Calculated properties

Formula	Symmetry	Case	Theory	Remark	Result
tetragonal WGe	P4/nmm	-	r²SCAN	-	lowest optical-branch frequency at the BZ center (negative for an imaginary mode) 142.2 cm^-1
trigonal Cu2HfP2	P-3m1	-	WC	-	formation energy -0.62 eV per atom
K2GaScO4	P2/m	-	r²SCAN	-	calculated E_g 3.93 eV
tetragonal Mg4ZnSn	P4/mmm	-	PET-OMAD-S (machine-learned potential)	-	elastic constant C44 15.94 GPa; Voigt-Reuss-Hill Poisson ratio ν_VRH 0.326; v_L (polycrystal) 4.404 km s⁻¹; transverse wave speed c_T in a polycrystalline solid 2.239 km s⁻¹; Debye temperature from elastic constants 259.6 K
AsOF	Pna21	+2% uniaxial strain along [001]	rVV10	doubtful: it relaxed to a cell whose proportions differ from the given one's by over 8%	volume 16.6 Å³ per atom
orthorhombic ScGe	Cmcm	+3% shear strain between [001] and [100]	WC	-	calculated E_g 0.00 eV
cubic PtCu3	Pm-3m	+1.2% biaxial strain in the (001) plane	MS2	-	mean density of states in a window of roughly ±0.2 eV centred on E_F 0.502 states/eV per atom
rhombohedral KAlSbH	R3m	-2% biaxial strain in the (0001) plane	r²SCAN	-	total (electronic + ionic) dielectric constant 8.8